First-principles data

hydroxylated anatase TiO2(001), with 4.7 terminal OH per nm², surface Ti atom (bonded to 5 O, and to N of the adsorbate; 1.5 Å below the adsorbate-free surface's top heavy atom; one of 2 alike) beside intact adsorbed Hf(NMe2)4, coverage 0.78 per nm² by r2SCAN on r2SCAN+rVV10 geometries (remark: the real surface's full reconstruction is left out; at best metastable, as a reacted form is lower; less sure, as electrons probably drifted into a level that the hole pulls down) => Bader atomic charge q(Ti) in the core-hole final state, hole charge counted 2.04 e
Nb4N3 in I4/mmm, interstitial Ti by r²SCAN => q_Bader(Ti) 0.87 e, atomic magnetic moment of titanium 0 μB, relaxation volume ΔV_rel 15.9 Å³, d_min(Ti-N) 2.18 Å, d_min(Ti-Nb) 2.29 Å
HfO2 (amorphous) contacted on both sides by TiN(001), Ti atom (bonded to 5 N at 2.01 to 2.16 Å; 2.2 Å from the defect's centre; in the electrode's outer plane) at an O vacancy (2.2 Å into the amorphous HfO2 from the electrode's outer plane) in a stack by r²SCAN (remark: one small model of the interface; the stack has a lower, rebuilt form; includes a wider rearrangement of the stack; atoms move off their sites) => Bader partial charge q of titanium (ground state) 1.72 e
Al(111) (clean surface), Ti atom (in Cl3Ti; bonded to 3 Cl, and to 4 Al of the surface) of the adsorbed product of the step TiCl4 → TiCl3* + Cl*, coverage 0.91 per nm² by r2SCAN on r2SCAN+rVV10 geometries (remark: the product may have lower forms) => ground-state partial charge on Ti from Bader analysis 1.30 e, Bader atomic charge q(Ti) in the core-hole final state, hole charge counted 1.02 e, ground-state local spin moment of Ti 0.00 μB, Ti local spin moment in the core-ionized state 2.35 μB, extra electrons in the adsorbate's Bader volumes with the core hole relative to the ground state (overestimate of charge transfer) 1.28